At the TASK level, the (100) surface of FeAsO4 (Pmn21) (11.6 Å film) (remark: not the ground state) shows a net moment of 0.83 μB/atom.
At the HSE03 level, a film, in (112̄0) orientation, of PdNi (~8 Å thick, outermost Pd replaced by Pt) shows a net moment of 0.69 μB/atom.
At the r2SCAN level, the (110) surface of Sr2Mn2SnO8 (C2/m) (10.4 Å film) shows a net moment of 0.46 μB/atom.
According to PBEsol, a (101)-oriented K₂RuCl₄Br₂ surface (I4/mmm) (11.4 Å thin film) has a net moment of 0.22 μB/atom.
According to PBEsol, a film, in (100) orientation, of FePt₂Ni (~9 Å thick, outermost Fe replaced by Ru) has a net moment of 0.86 μB/atom.
At the r2SCAN+rVV10+SOC level, Ag₂CrBr₆ (R3̄) shows a net moment of 0.23 μB/atom.
At the r2SCAN level, a (100)-oriented BaFeSi₃ surface (I4mm) (12.7 Å thin film) shows a net moment of 0.36 μB/atom.
At the PBEsol level, ScTi3Co6Ni2 (R3m) shows a net moment of 0.24 μB/atom.
At the r2SCAN level, CoPt₅ (P4/mmm) shows a net moment of 0.60 μB/atom.
At the HSE06 level, a film, in (100) orientation, of MnAl (film thickness ~8 Å, plane indexed on the ordered lattice) shows a net moment of 1.74 μB/atom.
At the r2SCAN level, the (100) surface of Rb2TiF5 (Immm) (10.0 Å film) shows a net moment of 0.12 μB/atom.
According to PBEsol, Ir2BiO6 (P-31m) (remark: not the ground state) has a net moment of 0.21 μB/atom.
At the PBEsol level, a (010)-oriented LaCrOSe₂ surface (C2/m) (5.8 Å thin film) shows a net moment of 0.73 μB/atom.
According to r2SCAN, IrRh₂Co₄ (C2/m) has a net moment of 1.41 μB/atom.
At the HSEsol level, a film, in (110) orientation, of Co₂ZnSi (ca. 11 Å thick, in the ordered crystal's own setting, outermost Co sites occupied by Ni) shows a net moment of 0.31 μB/atom.
According to HSE06, FeCo₅ (P4/mmm) has a net moment of 2.06 μB/atom.